Simulation summary

We ran DFT-r2SCAN on PtRu₂W (P4/mmm) and found that its imaginary part of the dielectric constant due to interband transitions at 3 eV is 31 and its imaginary part of the dielectric constant due to interband transitions at 5 eV is 10.
When Mn₂SiV (Fm3̄m) is calculated with DFT-r2SCAN, the imaginary part of the dielectric constant due to interband transitions at 0.5 eV is 21, the imaginary part of the dielectric constant due to interband transitions at 0.75 eV is 17, the imaginary part of the dielectric constant due to interband transitions at 1 eV is 9.1, the imaginary part of the dielectric constant due to interband transitions at 1.25 eV is 11, the imaginary part of the dielectric constant due to interband transitions at 1.5 eV is 16 and the imaginary part of the dielectric constant due to interband transitions at 2 eV is 35.
We ran DFT-r2SCAN on NbFe4Pt (F-43m) and found that its imaginary part of the dielectric constant due to interband transitions at 0.5 eV is 104, its imaginary part of the dielectric constant due to interband transitions at 0.75 eV is 72, its imaginary part of the dielectric constant due to interband transitions at 1 eV is 58, its imaginary part of the dielectric constant due to interband transitions at 1.25 eV is 42, its imaginary part of the dielectric constant due to interband transitions at 1.5 eV is 39 and its imaginary part of the dielectric constant due to interband transitions at 2 eV is 29.
When Ba₃P₂Pd₂ (Immm) is calculated with r²SCAN+rVV10, the imaginary part of the dielectric constant due to interband transitions at 3 eV is 9.3 and the imaginary part of the dielectric constant due to interband transitions at 5 eV is 6.1.